Calculated properties

Q: What does r2SCAN+rVV10 give for the (114) surface of AgCuZnGeTe4 [I-4]?
A: The specific surface energy is 0.53 J m⁻².